First-principles data

| Compound | Space group | Theory | C11 [GPa] | C12 [GPa] | C13 [GPa] | C33 [GPa] | C44 [GPa] | C14 [GPa] |
|---|---|---|---|---|---|---|---|---|
| Y8CS3 | R-3m | r²SCAN+rVV10 | 126 | 34.4 | 33.1 | 119 | 19.6 | 5.1 |